[r2SCAN] AuScY₂ [#44], (1 0 0) facet, 5.4 Å film: workfunction = 3.3 eV
[PBEsol] rocksalt scandium arsenide [#225], (0 0 1) facet, 13.5 Å film: workfunction = 4.4 eV